crystal	symmetry	functional	remark	formation energy per atom [eV atom⁻¹]	measured
PbMg2Se3	No. 11	PBEsol	-	-1.0	-
Cs2NaRhF6	No. 225	SG4	-	-2.3	-
As2S3	No. 62	r2SCAN+D3(BJ)	-	-0.2	As2S3 (α, orpiment, P21/c): formation enthalpy -85.8 kJ/mol (298.15 K)
YIn2Ga2As5	Immm	MACE-MPA-0 (machine-learned potential)	-	-0.3	-
NiGaF5	Immm	PBEsol	-	-2.1	-
SnMoS4	Cm	HSE06	doubtful: it includes the strain energy of another functional's geometry	-0.3	-
Cu3Cd2AsO6	No. 12	r2SCAN+D3(BJ)	-	-1.0	-
Hf3PN	Cmcm	optB88-vdW	doubtful: it includes the strain energy of another functional's geometry	-1.4	-
CaMgGa4	No. 191	PET-OMAD-S (machine-learned potential)	-	-0.3	-
Ti6CoS2	No. 189	SevenNet-l3i5 (machine-learned potential)	-	-0.8	-
MnCo2B4	No. 71	PBEsol	-	-0.4	-
LuMn2Al5	No. 139	PBEsol	-	-0.3	-
Hf2ZrFe4Ge4	Immm	r²SCAN	doubtful	-0.4	-
PbCdSnTe3	P3m1	PET-OMAD-S (machine-learned potential)	-	-0.3	-
H8Ni3P2O12	No. 14	r2SCAN+rVV10	-	-1.5	-
SrZrFe4Ge4	No. 12	LDA	doubtful: it includes the strain energy of another functional's geometry	-0.4	-